At the MS-PBEl level, Cu$_{3}$Cr (space group Fm$\bar{3}$m) (remark: not the ground state) shows an E$_{form}$ of 0.2 eV per atom.